Calculations on the Ta-Nb compound Ta2Nb5 (I4/mmm) (+1% biaxial strain in the (001) plane) with DFT (PBEsol) yield a volume of 17.7 Å3/atom. Calculations on the Cu-In compound CuIn5 (P4/mmm) with DFT (r2SCAN) yield a volume of 23.2 Å3/atom. Calculations on the Mn-Fe-Hf-Ga compound MnFeHfGa2 (I-4m2) with DFT (r2SCAN) yield a volume of 15.4 Å3/atom. With WC, we obtain for Pb2HgSn3S6 (C2/m) a volume of 24.4 Å3/atom.